Calculated properties

When a rhodium substitutional on tin in rutile SnO$_2$ [P4$_2$/mnm] (charge +1, spin 1, about D2h symmetry, nucleus: Sn with 6 O at 2.05 to 2.14 Å, 3.72 Å from the atom with the most spin, mean of 4 alike) is calculated with PBEsol on HSE06 geometries (remark: the isotropic part lacks core polarization), the isotropic ¹¹⁹Sn hyperfine coupling a is 15.8 MHz and the axial ¹¹⁹Sn hyperfine coupling b (A∥ = a + 2b) is -0.98 MHz.

We ran HSE06 on a tin substitutional on silicon paired with a copper interstitial in α-quartz SiO$_2$ (charge 0, spin 1/2, about C1 symmetry, nucleus: Sn with 4 O at 1.96 to 2.11 Å, part of the defect and with the most spin) (remark: this charge is never the stable one; the isotropic part lacks core polarization) and found that its isotropic ¹¹⁹Sn hyperfine coupling a is -15468 MHz and its axial ¹¹⁹Sn hyperfine coupling b (A∥ = a + 2b) is -208 MHz.

When a tin substitutional on zirconium in monoclinic ZrO$_2$ (charge -1, spin 1/2, about C1 symmetry, nucleus: Sn with 6 O at 2.07 to 2.37 Å, part of the defect and with the most spin) is calculated with HSE06 (remark: this charge is never the stable one; the isotropic part lacks core polarization), the isotropic ¹¹⁹Sn hyperfine coupling a is -24900 MHz and the axial ¹¹⁹Sn hyperfine coupling b (A∥ = a + 2b) is -65.7 MHz.

We ran r²SCAN on HSE06 geometries on Sn on Hf's site next to Sn on Hf's site in monoclinic HfO2 [P21/c] (charge -1, spin 1/2, about C1 symmetry, nucleus: Sn with 6 O at 2.06 to 2.43 Å, part of the defect and with the most spin) (remark: this charge is never the stable one; the isotropic part lacks core polarization) and found that its isotropic ¹¹⁹Sn hyperfine coupling a is -25720 MHz and its axial ¹¹⁹Sn hyperfine coupling b (A∥ = a + 2b) is -74.6 MHz.